compound	case	functional	remark	H-O distance at the transition state (a bond that the reaction forms) [Å]	Ti-O distance at the transition state (a bond that the reaction forms) [Å]	O-H distance at the transition state (a bond that the reaction breaks) [Å]	Ti-O distance at the transition state (a bond that the reaction breaks) [Å]	lower bound on the transition state's imaginary frequency [cm-1]
hydroxylated TiO2 (anatase) (001), 4.7 terminal OH/nm^2	reaction OH* + AcOH → OAc* + H2O (surface group's replacement), 1.28 nm² surface cell	r2SCAN+rVV10	the saddle covers only a later part of the step	0.98	2.86	1.74	2.02	50